Simulation summary

With rSCAN, we obtain for monoclinic SiGe$_3$C$_2$O$_4$ [No. 5] (remark: doubtful: it includes the strain energy of another functional's geometry) an energy of mixing from Ge2CO2 and Si2CO2 in the I-4m2 structure of -2.380 meV/atom.

Calculations on monoclinic Si$_3$GeC$_2$O$_4$ [No. 5] with optB88-vdW (remark: doubtful: it includes the strain energy of another functional's geometry) yield an energy of mixing from Ge2CO2 and Si2CO2 in the I-4m2 structure of -2.206 meV/atom.